Calculations on an ordered monolayer of the carboxylic acid C7H6O2 (R-COOH → RCOO* + H*, R = phenyl, H* on a surface anion) on adsorbate-free GaN(10-10) (surface density 2.43 molecules per nm², 2 in each cell) with r²SCAN+rVV10 on rev-vdW-DF2 geometries (remark: not checked against measurements) yield a reaction energy per molecule (from the uncoated surface and the gas, negative if favourable) of -4.01 eV.
With r²SCAN, we obtain for Al on Ti's site next to Y on Ti's site in anatase TiO2 [I41/amd] (in its lowest form at each charge) (remark: its two charges lie on unlike sites or axes; not checked against measurements) a transition level above valence band (0/-2) of 0.45 eV, a pressure coefficient of the transition level's height above the valence band (0/-2) of -9 meV/GPa and a pressure coefficient of the transition level's depth below the conduction band (0/-2) of 6 meV/GPa.
With r²SCAN, we obtain for wurtzite ZnS with Cd on 41.7% of the cation sites (stress-free, one quasi-random Zn28Cd20S48 cell, lowest unconstrained path found for polarization reversal in 48 formula units) (remark: not checked against measurements) a switching barrier of 70.4 meV per formula unit.
With PBEsol ΔSCF on r²SCAN+rVV10 geometries, we obtain for a surface Al atom (bonded to 3 N and F; 1.8 Å below the adsorbate-free surface's top heavy atom; Al-N 1.86 to 1.93 Å, Al-F 1.90 Å) beside intact adsorbed AlCl3 on F-covered AlN(0001) (3 F per 4 topmost Al) (1.00 nm⁻² coverage) (remark: its lab check passed, but had no case like this; the slab has an unscreened polarization field; partly dissociated, with a bond stretched by over 18%; the slab's own field lowers the top's lines by roughly 0.55 eV against the substrate's; its calibration, in a metal, may not carry over; at best metastable, as a reacted form is lower; a bond of the surface opens) a core-level Al 2p3/2 binding energy (from the vacuum level of the adsorbate-free surface, calibrated to one measured line) of 80.67 eV.
With HSE, we obtain for Ge on La's site in hexagonal La2O3 [P-3m1] (net spin 0 μB at charge -1 and 1 μB at charge -2) (remark: one charge is never the lowest (negative U); one vibration describes it poorly; from an extrapolated curve; such values missed their lab check) a Huang Rhys factor (charge -2, from the geometry of charge -1) of 97.
Calculations on interstitial Co in monoclinic hafnium dioxide (charge -1, atom: O with 4 Hf at 2.09 to 2.35 Å, 2.9 Å from the defect) with PBEsol ΔSCF on r²SCAN geometries (remark: such values missed their lab check) yield a core-level O 1s binding-energy shift (relative to the same site in the perfect crystal) of -0.55 eV and a core-level O 1s binding-energy shift (relative to the mean over O's sites in the perfect crystal) of -0.32 eV.
With rev-vdW-DF2, we obtain for the band of the rock of CH3 bonded to Si (mixed with the antisymmetric Si-C stretch of CH3 bonded to Si; the lower in wavenumber of 2 such; one mode per cell) at the reacting site after the step O-H* + SiMe3(OEt) → O-SiMe2(OEt)* + CH4 on amorphous SiO2 with 4.1 OH per nm² (1.5 nm² cell) (remark: such values missed their lab check in r2SCAN+rVV10; one small patch, and a learned potential made the glass; the product may have lower forms) a harmonic wavenumber of 674 cm-1.
With LC-ωPBE-D3(BJ)/SMD//B3LYP-D4, we obtain for the aqueous oxidation of the Si-Si bond of Si(SiH3)3-SiH3 (a cluster model of silicon) by H2O2 with NH3 (3 further explicit waters, etchant at 1 mol/L, its parts already together, multistep oxidation) (remark: this method missed its lab check) a Gibbs energy barrier at 25 °C (largest rise from the reactants or any minimum reached first) of 98.8 kJ/mol and a log10 of the Eyring rate per bond in s⁻¹ (25 °C, 1 mol/L of preassociated etchant) of -4.5.
With r²SCAN-D4//ωB97X-D3(BJ) (ωB97X-V for some structures), we obtain for the product complex of the gas-phase protolysis Co(CH2CHCH2)(CO)3 + (CH3)3CNH2 → Co((CH3)3CNH)(CO)3 + CH3CHCH2 (singlet) (remark: not checked against measurements) an enthalpy at 298 K relative to the separated reactants of 58.1 kJ/mol.
Calculations on a Cl substitutional on As in luzonite-type Ga0.75Al0.25As (atomically ordered alloy, each species in equilibrium with its pure elemental phase) with r²SCAN with HSE06 band edges (remark: not checked against measurements) yield a formation energy with Fermi level in mid gap of 0.85 eV and a most stable charge with Fermi level in mid gap of 2 e.
Calculations on diffusion of the interstitial B along the (101)[010] symmetric tilt grain boundary in θ-CuAl2 with r²SCAN (remark: not checked against measurements; a lower structure of the clean boundary exists) yield a segregation energy from the same defect in bulk CuAl2 (negative if bound) of -0.39 eV.
With optB88-vdW//rev-vdW-DF2, we obtain for the reaction H2* + I* → HI* + H* on Al-terminated Al3Ta(110) precovered with 6.5 I per nm² (periodic surface cell of 1.4 square nanometres) (remark: the same calculation in rev-vdW-DF2 missed its lab check on clean surfaces' barriers; the surface itself rearranges; the layer rearranges into a lower form than its reference; the layer has a lower arrangement that the search missed; the layer rearranges into a higher form than its reference, and a lower one may exist; only an estimate, as no saddle converged) a reverse activation barrier from the separately adsorbed products of 1.15 eV.
With PBEsol ΔSCF on r²SCAN+rVV10 geometries, we obtain for a Hf atom (bonded to 4 N, and to O of the surface) of intact adsorbed Hf(NEtMe)4 on (OH + H)/Si(100)-(2×1) (one pair per dimer, all OH on one side of the row) (0.42 nm⁻² coverage) (remark: not checked against measurements; the surface is metastable, as it has a lower form; at best metastable, as a reacted form is lower; less sure for a transition metal in a compound) a core-level Hf 4f7/2 binding-energy shift (relative to Hf bonded to 4 N in gaseous Hf(NEtMe)4) of -0.22 eV.
With DD-RSH-CAM, we obtain for a W substitutional on Si in hafnium orthosilicate [No. 141] a zero phonon line (electron capture at charge +2) of 4.60 eV, a relaxation energy (electron capture at charge +2) of 1.44 eV, a mean phonon energy (electron capture at charge +2) of 96 meV, a lower bound on the Huang Rhys factor (electron capture at charge +2) of 15.0, a classical barrier to nonradiative capture (electron capture at charge +2) of 1.74 eV and an emission peak if radiative (electron capture at charge +2) of 3.16 eV.
Calculations on an H atom (neighbours In at 1.79 Å (which has 4 O), In at 1.88 Å (5 O); nearest O at 2.51 and 2.52 Å) at interstitial H (charge -1; as H on metal; nearest metals In at 1.8 Å, In at 1.9 Å, In at 3.0 Å, In at 3.1 Å and In at 3.1 Å) in non-crystalline In-Ga oxide of metal composition In:Ga = 3:1 with HSE06 on r²SCAN geometries (remark: such values missed their lab check, which had only other elements; a learned potential made the glass; usually not the lowest form at this charge) yield a quadrupole coupling C_Q of ²H of 0.076 MHz and a field-gradient asymmetry η of 0.16.
Calculations on the reaction AlCpI2* → AlCpI* + I* on Al-terminated D023-ZrAl3(110) with RPBE//rev-vdW-DF2 (remark: this method puts whole depositions too far uphill) yield a reaction energy (each species adsorbed separately) of -0.44 eV.
Calculations on a C substitutional on O next to a vacant O site in α-aluminium oxide (spin-polarized, total moment 1 μB at charge state -1 and 0 μB at charge state -2, not the lowest-energy structure but a metastable one at charge state -1) with r²SCAN (remark: such values missed their lab check) yield an emission width at 0 K (electron capture at charge -1) of 0.73 eV and an emission width at 0 K (hole capture at charge -2) of 0.69 eV.
With LC-ωPBE-D3(BJ)/SMD//B3LYP-D4, we obtain for the wet-etch reaction in which aqueous OH⁻ breaks the Si-Si bond of silicon modeled as a SiF3-SiH2SiH3 cluster (3 additional explicit water molecules, 1 M etchant, associative mechanism) (remark: this method missed its lab check) a Gibbs energy of the reactant complex relative to the separated reactants (25 °C) of 39.9 kJ/mol, a Gibbs energy of the first intermediate relative to the separated reactants (adduct, 25 °C) of 17.6 kJ/mol, a Gibbs energy of the second intermediate relative to the separated reactants (adduct, 25 °C) of -68.8 kJ/mol, a Gibbs energy of the third transition state relative to the separated reactants (Si-Si breaks, 25 °C) of 12.7 kJ/mol, a Gibbs energy of the third intermediate relative to the separated reactants (with the bond broken and a new group on the center, 25 °C) of -3.3 kJ/mol and a Gibbs energy of the fourth transition state relative to the separated reactants (2 H transfers, 25 °C) of 0.8 kJ/mol.
Calculations on Co on W's site beside O on Se's site in free-standing monolayer 2H-WSe2 with r²SCAN+rVV10 (remark: not checked against measurements) yield a formation energy when neutral (from hcp Co, O2 gas, bcc W and solid Se) of 1.14 eV.
With r²SCAN on r²SCAN+rVV10 geometries, we obtain for a Cl atom (bonded to Si) of intact adsorbed SiMeCl3 on clean (110) surface of molybdenum (0.89 nm⁻² coverage) (remark: at best metastable, as a reacted form is lower) a Bader charge of Cl (ground state) of -0.74 e.
With ωB97X-D3(BJ), we obtain for the product complex of the gas-phase ligand exchange Hf(N(CH3)2)3Cp + AlCl3 → Hf(N(CH3)2)2CpCl + Al(N(CH3)2)Cl2 (singlet state) a Hf-N distance (bond that the reaction breaks) of 2.39 Å, a Hf-N Mayer bond order (bond that the reaction breaks) of 0.45, a Al-Cl distance (bond that the reaction breaks) of 4.81 Å, a Al-Cl Mayer bond order (bond that the reaction breaks) of 0.00, a Hf-Cl distance (bond that the reaction forms) of 2.45 Å and a Hf-Cl Mayer bond order (bond that the reaction forms) of 1.01.
Calculations on SiN(CH3)2* on ScSi(010) (Sc/Si termination, cell with c < a < b) with rev-vdW-DF2 (remark: this method missed its lab check) yield a formation energy (against CH4(g), NH3(g), SiH4(g) and H2(g)) of 0.53 eV.
With r²SCAN with semicore states, we obtain for an O atom (bonded to 2 In and 2 Ga at 1.92 to 2.30 Å) in amorphous multicomponent oxide with In, Ga and Zn cations in a mole ratio of 3:2:1 (defect-free, melt-quenched sample 8) (remark: such values missed their lab check; a learned potential made the glass) a quadrupole coupling C_Q of ¹⁷O of 3.30 MHz.
With optB86b-vdW on r²SCAN geometries, we obtain for a Nb substitutional on Sc in Al1 Sc1 [No. 221] (Δμi ≤ 0 and vacancy E_f ≥ 0 as the only bounds on the rich limits, no limits from other compounds) (remark: not checked against measurements) a solution energy (Sc-rich, Nb from bulk Nb) of 1.15 eV and a solution energy (Al-rich, Nb from bulk Nb) of 0.20 eV.